r2SCAN run on Cu₈NiGa₇O₁₆ (P1) finished: magnetic moment = 0.09 Bohr magnetons per atom
r2SCAN run on Ti₂NbAlB₈ (P6/mmm) finished: magnetic moment = 0.00 Bohr magnetons per atom
PBEsol run on Hf₂Al₄C₅ (R3̄m) finished: magnetic moment = 0.00 Bohr magnetons per atom
r2SCAN+U run on LuY₇Mo₈F₄₈ (R3̄) (remark: the magnetic order is undecided) finished: magnetic moment = 0.00 Bohr magnetons per atom
r2SCANh run on ordered Ag₂Te₀.₅S₂.₅ (I4/m) finished: magnetic moment = 0.00 Bohr magnetons per atom
r2SCAN run on Ba₂GaN (Pnma) finished: magnetic moment = 0.00 Bohr magnetons per atom
HSE06 run on MgSiTeO₆ (P3̄1c) finished: magnetic moment = 0.00 Bohr magnetons per atom
r2SCAN run on Pd₂AgAu (R3m) finished: magnetic moment = 0.00 Bohr magnetons per atom
r2SCAN run on zircon-type TbAsO₄ (remark: 4f moments left out) finished: magnetic moment = 0.00 Bohr magnetons per atom
r2SCAN run on Li2CdO2 (P-3m1) finished: magnetic moment = 0.00 Bohr magnetons per atom
r2SCAN run on CaNi₄Ga₈ (I4/mmm) finished: magnetic moment = 0.00 Bohr magnetons per atom
r2SCAN run on ErPtIn (P6̄2m) (remark: 4f moments left out) finished: magnetic moment = 0.00 Bohr magnetons per atom
r2SCANh run on Mg15Sn16GeP32 (I-4) finished: magnetic moment = 0.00 Bohr magnetons per atom
r2SCAN run on Sc₁₅MoC₈ (P3m1) finished: magnetic moment = 0.07 Bohr magnetons per atom
r2SCAN run on Ba2ZnN2 (I4/mmm) finished: magnetic moment = 0.00 Bohr magnetons per atom
r2SCAN run on Ga₆Si₅ (R3̄c) finished: magnetic moment = 0.00 Bohr magnetons per atom
r2SCAN run on Ho₃Ni₆Si₂ (Im3̄m) (remark: 4f moments left out) finished: magnetic moment = 0.00 Bohr magnetons per atom
r2SCAN run on PbSnTe₂ (R3̄m) finished: magnetic moment = 0.00 Bohr magnetons per atom
r2SCAN run on TaNi₂ (I4/mmm) finished: magnetic moment = 0.00 Bohr magnetons per atom
r2SCAN run on Sr₂PdAl₃ (Cm) finished: magnetic moment = 0.00 Bohr magnetons per atom
r2SCAN run on Ca2Ag12Ga5 (R-3m) finished: magnetic moment = 0.00 Bohr magnetons per atom
r2SCAN+U run on CrV₃O₆ (P1) (remark: the magnetic order is undecided) finished: magnetic moment = 0.00 Bohr magnetons per atom
r2SCAN run on Mg₃Au₂Sn (P4/mmm) finished: magnetic moment = 0.00 Bohr magnetons per atom
r2SCAN run on Nd₂Cd₇ (P3̄m1) (remark: 4f moments left out) finished: magnetic moment = 0.00 Bohr magnetons per atom